DFT results

According to DFT-r2SCAN, a Zr_{Y}-O_{i} pair in bixbyite yttrium(III) oxide (charge -2, C1 symmetry, atom: the defect's O, with 1 Zr, 3 Y and 6 O as neighbours) has a highest local vibrational mode (LVM) frequency with only this atom allowed to move of 551 1/cm, an Einstein wavenumber along the intermediate principal axis (all other atoms fixed) of 502 1/cm and an Einstein wavenumber along the softest principal axis (all other atoms fixed) of 419 1/cm.

According to r2SCAN ΔSCF on HSE06 geometries, an O atom (bonded to 1 H at 1.00 Å and 2 Ga at 1.89 to 1.95 Å; bonded to the added H; 3.3 Å into the amorphous InGaZnO4 from the interface) at interstitial H (charge +1; 4.0 Å into the amorphous InGaZnO4 from the interface) in a stack of amorphous HfO2/amorphous InGaZnO4 heterostructure (remark: atoms' shifts narrowly missed their lab check; one small model of the interface) has a defect-induced shift in the O 1s binding energy of the same atom of 1.98 eV.

According to RPBE on r2SCAN geometries, In impurity in molybdenum monocarbide (P-6m2) (chemical potentials bounded by the elemental phases or spontaneous vacancy formation, competing compounds not considered) (remark: the same calculation in r2SCAN missed its lab check; this route is in doubt) has a Q (V_Mo mechanism, equilibrium, Mo-rich, from the most stable site) of 8.23 eV, an equilibrium Ea for C-vacancy-assisted diffusion from the ground-state site, Mo-rich of 7.04 eV, an equilibrium Ea for Mo-vacancy-assisted diffusion from the ground-state site, C-rich of 7.87 eV and a Q (V_C mechanism, equilibrium, C-rich, from the most stable site) of 8.15 eV.

At the optB86b-vdW on r2SCAN geometries level, V impurity in dinickel silicide (Pnma) (chemical potentials bounded by the elemental phases or spontaneous vacancy formation, competing compounds not considered) (remark: the same calculation in r2SCAN missed its lab check) shows a Q (V_Ni mechanism, equilibrium, Ni-rich, from the most stable site) of 3.42 eV and an equilibrium Ea for Ni-vacancy-assisted diffusion from the ground-state site, Si-rich of 1.82 eV.

According to rev-vdW-DF2, C2H5 on the (0001) surface of ruthenium precovered with 4.9 iodine atoms per nm² (in-plane cell area 1.02 nm²) (remark: this method missed its lab check on clean surfaces) has a formation energy with CH4(g) and H2(g) as reference states of 1.43 eV and an E_ads − E_ads(clean surface), positive if weaker of 0.69 eV.

At the DFT-HSE06 level, a Nb_{Si} center in beta-trisilicon tetranitride (charge 0, spin 1/2, about Cs symmetry, nucleus: Si with 4 N at 1.69 to 1.77 Å, 2.97 Å from the atom with the most spin) shows a Voronoi spin population of the atom of 0.010 electrons, a s-projected spin magnetization within the atom's PAW sphere of 0.004 electrons, an atomic p spin population ρp (PAW sphere) of 0.003 electrons and an atomic d spin population ρd (PAW sphere) of 0.003 electrons.

At the DFT-PBEsol level, the band of the bend of SiH bonded to three Si (4 modes per cell) at the reacting site before the step O-H* + O-MoO2Cl* → (O)2MoO2* + HCl (earlier: MoO2Cl2 binds at O-H and loses Cl as HCl) on 2×1-reconstructed (100) face of silicon with each row consisting of identically oriented OH–Si–Si–H dimers (in-plane cell area of 1.2 nm²) (remark: not checked against measurements; another conformer than in r2SCAN+rVV10) shows an integrated IR absorption intensity per cell, polarised along the surface normal of 0.4 km/mol.

According to TASK on r2SCAN geometries, ZnTe (F-43m) with Sb replacing 1.56% of the Te atoms (2.8×10²⁰ cm⁻³) (without spin-orbit coupling, r2SCAN+rVV10 cell size and shape kept as before doping, periodically spaced neutral dopants) (remark: not checked against measurements) has a calculated band gap of the pristine host of 2.624 eV.

According to DFT-r2SCAN, an Ir_{Si} center in zirconium orthosilicate (I41/amd) (remark: the spin is unsure) has a number of unpaired electrons (q = -5) of 0.0, an on-site magnetic moment of Ir in the +3 charge state, integrated over the PAW sphere of 0.77 μB, an on-site magnetic moment of Ir in the +2 charge state, integrated over the PAW sphere of 0.43 μB, an on-site magnetic moment of Ir in the 0 charge state, integrated over the PAW sphere of 0.64 μB, an on-site magnetic moment of Ir in the -2 charge state, integrated over the PAW sphere of 0.72 μB and an on-site magnetic moment of Ir in the -4 charge state, integrated over the PAW sphere of 0.76 μB.

At the r2SCAN+rVV10 level, a shorted capacitor of tetragonal (P42/nmc) ZrO2 (100) between O-ended IrO2(100) electrodes (8 cation planes thick, clamped to the polar phase's lattice, pseudocubic indices, fourfold axis in the plane along the polar phase's long axis, rutile IrO2 strained to fit the film, single domain, at the wider of its two interfaces) (remark: not checked against measurements; the film reconstructed here) shows a number of contacts from film Zr to electrode Ir, normalized by interface area of 15.0 per nm², a shortest Zr(film)–Ir(electrode) distance of 2.76 Å and a ⟨d⟩ of Zr(film)–Ir(electrode) contacts of 3.39 Å.

At the DFT-r2SCAN level, a Sr_{Sc} center in ordered Sc0.125Al0.875N (Cm) (chemically ordered alloy) shows a Sr–N nearest-neighbour bond length for charge 0 of 2.25 Å and an off-center displacement of Sr (charge state 0) of 0.18 Å.

At the LAK with a full core hole on r2SCAN geometries level, an O atom (neighbours Ga at 1.86 Å (which has 4 O), In at 2.23 Å (5 O), In at 2.26 Å (6 O), In at 2.59 Å (6 O); 2.4 Å from the defect) at an O vacancy (charge +2; the missing O was bonded to 3 In and 1 Ga; nearest metals In at 1.9 Å, In at 2.2 Å, Ga at 2.4 Å, In at 2.6 Å and In at 3.3 Å) in indium gallium oxide (amorphous, 3 In per 1 Ga) (1 eV smearing, energy calibration from the experimental ZnO peak position) (remark: such values missed their lab check; a learned potential made the glass) shows a leading-edge position of the O K-edge XAS at σ_abs = 0.25 Mb of 531.75 eV, a center of gravity of the O K-edge absorption from 528 to 548 eV of 538.14 eV, an O K-edge XAS peak position (1st of 3 peaks) of 533.1 eV, an O K-edge absorption peak energy (2nd of 3 peaks) of 539.1 eV and an E_peak (O K-edge absorption, peak 3 of 3) of 542.4 eV.